Simulation summary

formula	symmetry	case	method	remark	result
(0001)-oriented Ti6Ta2Mo surface	P-3, No. 147	5.6 Å slab	N12	-	workfunction 3.05 eV
(100)-oriented YNbAsO surface	P4/nmm, No. 129	3.9 Å slab	r2SCAN	-	calculated energy band gap 0.00 eV
HfWSi2C4	P3m1, No. 156	substitutional Ga impurity at the Si site (Ga_Si) (site 1 of 2), on 1 of 8 sublattice sites	r2SCAN	-	unit cell dimension a 3.239 Å; unit-cell edge length c 10.94 Å; doped-site bond distance d_avg, averaged over the 4 nearest neighbours 2.053 Å; change in cell volume per atom 1.203 %
SrRuSn3	I4mm	Ga substituting for Sn (6-fold site), 1 in 15	PBEsol	doubtful: the cells may differ in a second way, such as a distortion that only some of them made, so their differences needn't come from the stated change	density of electronic states g(E) within roughly 0.4 eV on either side of the Fermi level 0.592 states/eV per atom
Ba3MgAg2	P4/mmm	neutral Ag vacancy, 24-atom cell	HSE06	-	density of electronic states g(E) within roughly 0.4 eV on either side of the Fermi level 0.802 states/eV per atom
(001)-oriented NbMo2 surface	I4/mmm, No. 139	19.1 Å slab	r2SCAN	-	density of electronic states g(E) within roughly 0.2 eV on either side of the Fermi level 1.008 states/eV per atom
Cr2NiB2	P4/mbm, No. 127	neutral Cr on the Ni site (Cr_Ni), 40-atom simulation cell, with respect to the elemental phases	LDA	doubtful: it includes the strain energy of another functional's geometry	energy of formation -0.34 eV
HfTaV2Ge2	P4mm, No. 99	substitutional Zr impurity at the Hf site (Zr_Hf), on 1 of 4 sublattice sites	r2SCAN	-	density of electronic states g(E) within roughly 0.4 eV on either side of the Fermi level 0.433 states/eV per atom